DFT results

compound  system  theory  remark  ΔE(free molecule + empty glass → pre-reaction complex) [eV]
Al$_2$SiO$_5$ in the amorphous state  reaction Al-O + H2O → Al-OH + H-O of one molecule with one Al-O bond, one bond chosen for a low-lying TS, d(Al–O) = 1.92 Å, ∠Al–O–Al = 124° and 127° from this bond, 5 O on the attacked Al, 3 Al on the leaving O  rev-vdW-DF2 on r2SCAN+rVV10 geometries  not checked against measurements; a learned potential made the glass; the search is unsure in glasses with a metal  -1.60
Si-rich a-SiN:H with 13 at.% H (Si$_{52}$N$_{56}$H$_{16}$ model)  reaction Si-Si + H2O → Si-OH + H-Si of one molecule with one Si-Si bond, at one 2.37 Å bond picked for a low product, with the attacked Si bonded to 3 N and 1 Si, and the leaving Si to 3 N and 1 Si at angles of 98°, 98° and 117° to the bond  r2SCAN+rVV10  not checked against measurements; the glass is a bond-switching model  0.43
amorphous SiOCN with 11% H (modelled as Si40O40N18C10H14)  reaction Si-C + HF → Si-F + H-C of one molecule with one Si-C bond, at one 1.84 Å bond picked for a low transition state, with the attacked Si bonded to 2 O, 1 N and 1 C, and the leaving C to 4 Si at angles of 96°, 103° and 119° to the bond  rev-vdW-DF2 on r2SCAN+rVV10 geometries  not checked against measurements; the glass is a bond-switching model  -0.51
densified vitreous SiO$_2$  reaction Si-O + HF → Si-F + H-O of one molecule with one Si-O bond, one bond selected for low E$_{TS}$, r = 1.65 Å, CN(attacked Si) = 4 O, CN(leaving O) = 2 Si, θ(Si–O–Si) = 123°  r2SCAN+rVV10  not checked against measurements; the glass is a bond-switching model  -0.34
a-SiCN:H with 39 at.% H (modeled as Si$_{36}$N$_{22}$C$_{28}$H$_{54}$)  reaction Si-H + HCl → Si-Cl + H2 of one molecule with one Si-H bond, attack at Si with 1 H, 2 N and 1 C nearest neighbors, breaking a typical 1.49 Å bond to H, itself attached to 1 Si  r2SCAN+rVV10  not checked against measurements; the glass is a bond-switching model  -0.30
p-OSG (SiCOH) with 2 CH3 per 3 Si (cell composition Si$_{27}$C$_{18}$O$_{45}$H$_{54}$)  reaction Si-O + HBr → Si-Br + H-O of one molecule with one Si-O bond, attack at the Si of one SiO3C1 unit, 1.64 Å bond picked for low saddle-point energy, leaving O shared by 2 Si with a bridging angle of 133°  PBE0-D3(BJ) on r2SCAN+rVV10 geometries  not checked against measurements; the glass is a bond-switching model  -0.43
amorphous hydrogenated silicon carbide (a-SiC:H) containing 42 at.% hydrogen (Si$_{40}$C$_{44}$H$_{60}$ model)  reaction Si-CH3 + H2 → Si-H + CH4 of one molecule with one Si-CH3 bond, at a representative 1.88 Å Si–C bond, with the attacked Si coordinated by 4 C, and the leaving C by 3 H and 1 Si at 106°, 108° and 120° to that bond  rev-vdW-DF2 on r2SCAN+rVV10 geometries  not checked against measurements; the glass is a bond-switching model  0.16
P-doped amorphous SiO2 (PSG) with eight Si atoms for every P atom (simulation cell Si$_{32}$P$_4$O$_{74}$)  reaction P-O + HCl → P-Cl + H-O of one molecule with one P-O bond, one typical site, d(P–O) = 1.57 Å, ∠P–O–Si = 122°, attacked P coordination 4 O, leaving O coordination 1 P + 1 Si  rev-vdW-DF2 on r2SCAN+rVV10 geometries  not checked against measurements; the glass is a bond-switching model  -0.44
Nb$_2$O$_5$ in the amorphous state  reaction Nb-O + H2O → Nb-OH + H-O of one molecule with one Nb-O bond, single typical site: bond length 2.05 Å, Nb under attack with 7 O neighbors, departing O with 2 Nb neighbors and a bond angle of 110°  r2SCAN on r2SCAN+rVV10 geometries  not checked against measurements; a learned potential made the glass; other bonds change too; the search is unsure in glasses with a metal  -0.66
Al$_3$O$_3$N in the amorphous state  reaction Al-O + H2O → Al-OH + H-O of one molecule with one Al-O bond, one bond picked for low TS energy, r = 1.85 Å, attacked Al coordination: 4 O + 1 N, leaving O coordination: 3 Al (132°, 139° to the bond)  r2SCAN on r2SCAN+rVV10 geometries  not checked against measurements; a learned potential made the glass; other bonds change too; the search is unsure in glasses with a metal  0.09
methylated silica glass (SiCOH) with three Si atoms per methyl group (simulation cell Si$_{30}$C$_{10}$O$_{55}$H$_{30}$)  reaction Si-CH3 + NH3 → Si-NH2 + CH4 of one molecule with one Si-CH3 bond, attack on Si bonded to 3 O and 1 C, cleaving one 1.84 Å bond to C that carries 3 H and 1 Si, at 107°, 113° and 114° to that bond, site chosen for low TS energy  r2SCAN on r2SCAN+rVV10 geometries  not checked against measurements; the glass is a bond-switching model  0.17
HfSiO$_4$ in the amorphous state  reaction Hf-O + HCl → Hf-Cl + H-O of one molecule with one Hf-O bond, one site selected for low TS energy, d(Hf–O) = 1.99 Å, ∠Hf–O–Si = 109°, attacked Hf with 5 O neighbors, leaving O with 1 Si and 1 Hf  PBE0-D3(BJ) on r2SCAN+rVV10 geometries  not checked against measurements; a learned potential made the glass; the search is unsure in glasses with a metal  -0.49
AlN in the amorphous state  reaction Al-N + H2O → Al-OH + H-N of one molecule with one Al-N bond, one Al–N bond (2.04 Å, chosen for a low saddle-point energy), Al under attack 4-fold coordinated by N, leaving N 4-fold by Al at 87°, 114° and 116° to the bond  PBE0-D3(BJ) on r2SCAN+rVV10 geometries  not checked against measurements; a learned potential made the glass; the search is unsure in glasses with a metal  -0.03
amorphous SiBCN with 8% H (modelled as Si28B24N54C8H10)  reaction Si-C + H2O → Si-OH + H-C of one molecule with one Si-C bond, at one 1.81 Å bond picked as typical, with the attacked Si bonded to 2 N and 2 C, and the leaving C to 2 B and 2 Si at angles of 81°, 104° and 132° to the bond  r2SCAN on r2SCAN+rVV10 geometries  not checked against measurements; the glass is a bond-switching model; this glass's gap and easiest reactions may be those of defects  -0.53
hydrogenated amorphous Si network (H$_{12}$Si$_{108}$) in which 10% of the atoms are H  reaction Si-H + HF → Si-F + H2 of one molecule with one Si-H bond, at one 1.49 Å bond picked as typical, with the attacked Si bonded to 2 H and 2 Si, and the leaving H to 1 Si  r2SCAN+rVV10  not checked against measurements; a learned potential made the glass; some cells of the glass have a lower form  0.27
borophosphosilicate glass with three B and two P to 14 Si (modelled as Si28B6P4O75)  reaction Si-O + H2 → Si-H + H-O of one molecule with one Si-O bond, at one 1.62 Å bond picked as typical, with the attacked Si bonded to 4 O, and the leaving O to 2 Si at an angle of 143° to the bond  PBE0-D3(BJ) on r2SCAN+rVV10 geometries  not checked against measurements; the glass is a bond-switching model  -0.01